First-principles data

At the r²SCAN with spin–orbit coupling level, CaO8Zn7 (space group P3m1, No. 156) shows an intrinsic Seebeck coefficient at 900 K of -726 uV/K.